Simulation summary

Task: estimate the PBEsol result for CdHgZn2Te4 [Cm] (+2% uniaxial strain along [100], other dimensions held).
Answer: computed smallest direct gap 0.293 eV